Task: estimate the SG4 result for YIrInGa4 in P4/mmm.
Answer: density of states within about 0.2 eV of the Fermi energy 0.287 states/eV per atom

Q: What does DFT-PBEsol give for Hf2TiGe in Cmcm?
A: The density of states within about 0.2 eV of the Fermi energy is 0.759 states/eV per atom.